First-principles data

Compound & Space group & Case & Functional & Maximum phase-matched effective nonlinear coefficient at 2090 nm [pm/V] & d_eff²/n³ for phase-matched SHG at 2090 nm [pm²/V²] & Orientationally averaged second-order non-linear coefficient d for a 2090 nm pump [pm/V] & max. d_SHG (all polarizations parallel, λ = 2090 nm) [pm/V] \\
\hline
AgAlSiTe4 & I-4 & wavelength: 2090 & at 2090 nm, r2SCAN carried to HSE06's gap by Miller's rule & 0.00 & 0.00 & 53.72 & 73.40 \\
Ga2BaSiSe6 & #1 & wavelength: 2090 & at 2090 nm, r2SCAN carried to HSE06's gap by Miller's rule & 19.57 & 27.82 & 17.22 & 26.11 \\